Rh5NiS8 in I-4m2, neutral Rh vacancy (4-fold site), 28-atom cell by DFT (LDA) → density of states within about 0.4 eV of the Fermi level 0.675 states/eV per atom
Nb4ZnC2As in Amm2 by vdW-DF3-opt1 → density of states within about 0.4 eV of the Fermi level 0.363 states/eV per atom
Mg2Sc2Ag3Zn in P-4m2, Cd atom occupying a Mg lattice site, with 25% cadmium by HSEsol → density of states within about 0.4 eV of the Fermi level 0.462 states/eV per atom
Ba2Pt4Ga3Sb in C222, neutral Sb antisite on the Pt site (site 1 of 3), simulation box of 30 atoms by rMS-RPBEl → density of states within about 0.4 eV of the Fermi level 0.409 states/eV per atom
Ti2Pd3Ag in P4mm, Pt atom occupying an Ag lattice site, 1 of 4 replaced by DFT-PBEsol → density of states within about 0.4 eV of the Fermi level 0.560 states/eV per atom
TaNb7 in I4/mmm, neutral Ta antisite on the Nb site (site 1 of 3), simulation box of 32 atoms by DFT (r2SCAN) → density of states within about 0.4 eV of the Fermi level 1.372 states/eV per atom
TiNi2Al5 in I4/mmm by rVV10 → density of states within about 0.4 eV of the Fermi level 0.338 states/eV per atom
TiIr7 in Fm-3m by WC → density of states within about 0.4 eV of the Fermi level 0.768 states/eV per atom